{"compound": "interstitial-type O defect near the boundary of non-crystalline HfO2 on non-crystalline Al2O3", "system": "d = 1.8 Å from interface 1 into a-HfO2, first shell: 2 Al / 1 O (charge +2), 4 Al (charge -2)", "method": "HSE06", "remark": "one site in one model; the defect moves or rebonds away from this site; not converged with the cell's size; its depth differs with its charge; this method missed its lab check", "thermodynamic transition level ε(0/-2) relative to the valence band maximum of amorphous HfO2 [eV]": 1.78, "trap depth below the conduction band of amorphous HfO2, 0/-2 transition [eV]": 3.78, "thermodynamic transition level ε(0/-2) relative to the valence band maximum of amorphous Al2O3 [eV]": 1.92, "trap depth below the conduction band of amorphous Al2O3, 0/-2 transition [eV]": 3.52}